DFT results

N on O's site in amorphous InGaZnO4 (cooled at 270 K/ps), at an O site originally bonded to Ga at 1.83 Å, Zn at 2.02 Å, In at 2.14 Å, In at 2.21 Å by r2SCAN meta-GGA (remark: a learned potential made the glass; not checked against measurements, and a related check on crystals missed; one site in one model) => reaction energy E_r for occupying the vacant O site from ½N2 (charge state going from 0 to -1, electron chemical potential at the CBM, negative if downhill) -0.11 eV, reaction energy E_r for occupying the vacant O site from ½N2 (charge state going from +2 to -1, electron chemical potential at the CBM, negative if downhill) 0.08 eV